Computed values

Formula  Space group  System  Theory  Result
Ta3Nb4CN6  P3m1  -  HSE12s  D(E) averaged from about 0.4 eV below to about 0.4 eV above EF 0.199 states/eV per atom
TiIr2  Fd-3m  -  revTPSS  D(E) averaged from about 0.4 eV below to about 0.4 eV above EF 1.234 states/eV per atom
Y2HfN3  I4/mmm  Bi substituting for Y, 1 in 10  r2SCAN meta-GGA  D(E) averaged from about 0.4 eV below to about 0.4 eV above EF 0.177 states/eV per atom
Ca3Pt2Ge3  P2_1/m  -  HSE06 hybrid DFT  D(E) averaged from about 0.4 eV below to about 0.4 eV above EF 0.398 states/eV per atom
PtZn3  Pm-3m  Co substitutional on Pt (CoPt), 1 in 8  HISS  D(E) averaged from about 0.4 eV below to about 0.4 eV above EF 0.261 states/eV per atom
AgMnTiS4  Imma  Pt substitutional on Ag (PtAg), 1 in 4  DFT (PBEsol)  D(E) averaged from about 0.4 eV below to about 0.4 eV above EF 0.534 states/eV per atom; net spin magnetic moment per cell 0.038 μ_B; largest single-site spin moment (m_max) 2.852 μ_B
Co3GaAl3  R-3m  neutral Ga-on-Co antisite defect (GaCo), 28-atom cell  r2SCAN meta-GGA  D(E) averaged from about 0.4 eV below to about 0.4 eV above EF 0.412 states/eV per atom; spin polarization P close to the Fermi level 10.36 %; net spin magnetic moment per cell 4.564 μ_B; largest single-site spin moment (m_max) 0.511 μ_B
Ru2Co3Ni9Zn2  Fmm2  -  DFT (PBEsol)  D(E) averaged from about 0.4 eV below to about 0.4 eV above EF 1.314 states/eV per atom; spin polarization P close to the Fermi level -8.80 %; largest single-site spin moment (m_max) 0.963 μ_B; ΔE_mix vs. P4/mmm RuNi6Zn and P4/mmm RuCo6Zn 0.028 meV/atom